First-principles data

LiMg3W2Pd18 (I4mm)
functional: HSE06
calculated band gap: 0.00 eV

BaAu4As2, (100)-oriented film, about 12 Å thick (on the ordered crystal's own axes), with Ag for the outermost Au
functional: HSE06
calculated band gap: 0.00 eV

(11-20) Bi2AsS surface (R-3m), 4.0 Å film
functional: r²SCAN
calculated band gap: 0.00 eV

(110) LaAuCuGa2 surface (P4/nmm), 6.5 Å film
functional: HSE06
calculated band gap: 0.00 eV

ordered Hf0.5Zr0.5SSe (Cm), 2D form, 2 layers
functional: sX-LDA
calculated band gap: 1.04 eV

ordered Fr2MgSe1.5S0.5 (Cm)
functional: LC-ωPBE
calculated band gap: 7.45 eV

BeZnS2 (Pna21), (100) surface, 12.4 Å film
functional: WC
calculated band gap: 3.12 eV

(11-20) Co2AgAl surface (P3m1), 8.1 Å film
functional: r²SCAN
calculated band gap: 0.00 eV